Calculated properties

We ran r2SCAN+rVV10 on rev-vdW-DF2 geometries on an ordered monolayer of the amine C10H6F17N (R-NH2 → RNH2*, R = 1H,1H,2H,2H-perfluorodecyl) on bare Cu(111) (3.04 molecules per nm², 1 per cell) (remark: this kind of calculation missed its lab check; such changes were mostly too negative) and found that its change in work function on coating is -1.25 eV. When an ordered monolayer of the alkyne C10H18 (R-C≡CH → RCC* + ½ H2, R = octyl) on clean Au(111) (3.92 × 10¹⁴ molecules/cm², 2 per cell) is calculated with rev-vdW-DF2 (remark: this kind of calculation missed its lab check; such changes were mostly too negative; without the herringbone reconstruction), the change in work function on coating is -1.90 eV. When an ordered monolayer of the alkene C14H25F3 (Si-H* + R-CH=CH2 → Si-CH2CH2R*, R = 12,12,12-trifluorododecyl) on Si(111):H (1 H per topmost Si) (3.13 × 10¹⁴ molecules/cm², 2 per cell) is calculated with rev-vdW-DF2 (remark: this kind of calculation missed its lab check; such changes were mostly too negative), the change in work function on coating (the step in the vacuum level, with no band bending) is -0.10 eV. We ran rev-vdW-DF2 on an ordered monolayer of the phosphonic acid C6H6F9O3P (R-PO(OH)2 → RPO3H* + H*, R = 1H,1H,2H,2H-perfluorohexyl, H* on a surface anion) on Al₂O₃(0001) (α phase, clean surface) (2.04 × 10¹⁴ molecules/cm², 2 per cell) (remark: this kind of calculation missed its lab check; such changes were mostly too negative; protons moved, so the layer isn't quite the equation's product; includes a rearrangement of the surface) and found that its change in work function on coating (the step in the vacuum level, with no band bending) is 0.30 eV. We ran BEEF-vdW on rev-vdW-DF2 geometries on an ordered monolayer of the thiol C2H6S (R-SH → RS* + ½ H2, R = ethyl) on clean Mo(110) (3.58 × 10¹⁴ molecules/cm², 1 per cell) (remark: this kind of calculation missed its lab check; such changes were mostly too negative) and found that its change in work function on coating is -1.52 eV. When an ordered monolayer of the amine C10H6F17N (R-NH2 → RNH2*, R = 1H,1H,2H,2H-perfluorodecyl) on clean monoclinic HfO₂(001) (1.9 × 10¹⁴ molecules/cm², 1 per cell) is calculated with BEEF-vdW on rev-vdW-DF2 geometries (remark: this kind of calculation missed its lab check; such changes were mostly too negative), the change in work function on coating (the step in the vacuum level, with no band bending) is -0.63 eV. We ran rev-vdW-DF2 on an ordered monolayer of the aminosilane C22H49NSi (O-H* + R-SiMe2(NMe2) → O-SiMe2R* + HNMe2, R = octadecyl) on α-cristobalite SiO₂(101) (4.9 single silanols/nm²) (2.45 × 10¹⁴ molecules/cm², 2 per cell) (remark: this kind of calculation missed its lab check; such changes were mostly too negative) and found that its change in work function on coating (the step in the vacuum level, with no band bending) is -0.65 eV. When an ordered monolayer of the phosphonic acid C11H25O3P (R-PO(OH)2 → RPO3H* + H*, R = undecyl, H* on a surface anion) on bare anatase TiO2(101) (5.17 molecules per nm², 2 per cell) is calculated with optB88-vdW on rev-vdW-DF2 geometries (remark: this kind of calculation missed its lab check; such changes were mostly too negative; protons moved, so the layer isn't quite the equation's product), the change in work function on coating (the step in the vacuum level, with no band bending) is -1.46 eV. We ran r2SCAN+rVV10 on rev-vdW-DF2 geometries on an ordered monolayer of the thiol C4H10S (R-SH → RS* + ½ H2, R = butyl) on clean Pt(111) (3.75 × 10¹⁴ molecules/cm², 1 per cell) (remark: this kind of calculation missed its lab check; such changes were mostly too negative) and found that its change in work function on coating is -2.06 eV. When an ordered monolayer of the phosphonic acid C4H11O3P (R-PO(OH)2 → RPO3* + H2, R = butyl) on clean Ru(0001) (3.97 × 10¹⁴ molecules/cm², 1 per cell) is calculated with r2SCAN+rVV10 on rev-vdW-DF2 geometries (remark: this kind of calculation missed its lab check; such changes were mostly too negative), the change in work function on coating is -1.08 eV. When an ordered monolayer of the phosphonic acid C12H27O3P (R-PO(OH)2 → RPO3H* + ½ H2, R = dodecyl) on bare TiN(100) (3.74 molecules per nm², 1 per cell) is calculated with rev-vdW-DF2 (remark: this kind of calculation missed its lab check; such changes were mostly too negative), the change in work function on coating is 0.46 eV. We ran rev-vdW-DF2 on an ordered monolayer of the sulfonic acid C8H18O3S (R-SO3H → RSO3* + H*, R = octyl, H* on a surface anion) on clean Cu₂O(111) (4.84 × 10¹⁴ molecules/cm², 3 per cell) (remark: this kind of calculation missed its lab check; such changes were mostly too negative; a non-stoichiometric surface may be more stable; not every molecule is bonded to the surface; protons moved, so the layer isn't quite the equation's product; includes a rearrangement of the surface) and found that its change in work function on coating (the step in the vacuum level, with no band bending) is -0.65 eV. When an ordered monolayer of the alkyne C8H6 (Ge-H* + R-C≡CH → Ge-CH=CHR*, R = phenyl) on Ge(100)-(2×1), with one H on each dimer atom (3.13 molecules per nm², 2 per cell) is calculated with rev-vdW-DF2 (remark: this kind of calculation missed its lab check; such changes were mostly too negative), the change in work function on coating (the step in the vacuum level, with no band bending) is -0.78 eV. When an ordered monolayer of the phosphonic acid C6H7O3P (R-PO(OH)2 → RPO3H* + ½ H2, R = phenyl) on clean W(110) (3.54 × 10¹⁴ molecules/cm², 1 per cell) is calculated with r2SCAN+rVV10 on rev-vdW-DF2 geometries (remark: this kind of calculation missed its lab check; such changes were mostly too negative), the change in work function on coating is -2.44 eV. We ran BEEF-vdW on rev-vdW-DF2 geometries on an ordered monolayer of the carboxylic acid C13H26O2 (R-COOH → RCOO* + ½ H2, R = dodecyl) on bare Ag(111) (4.63 molecules per nm², 1 per cell) (remark: this kind of calculation missed its lab check; such changes were mostly too negative) and found that its change in work function on coating is -0.39 eV. When an ordered monolayer of the phosphonic acid C6H7O3P (R-PO(OH)2 → RPO3* + H2, R = phenyl) on clean Co(0001) (4.76 × 10¹⁴ molecules/cm², 2 per cell) is calculated with optB88-vdW on rev-vdW-DF2 geometries (remark: this kind of calculation missed its lab check; such changes were mostly too negative; noisy by about 0.05 eV), the change in work function on coating is -1.83 eV.